[RPBE//r2SCAN+rVV10] GaN (10-10) surface, bare before adsorption, with 18.3 × 10¹⁴ H atoms/cm² adsorbed, 0.99 nm² surface cell (remark: a rebuilt layer, which a real surface needn't reach): vacuum level shift relative to the unmodified surface, referenced to the electrostatic potential deep in the slab = 0.69 eV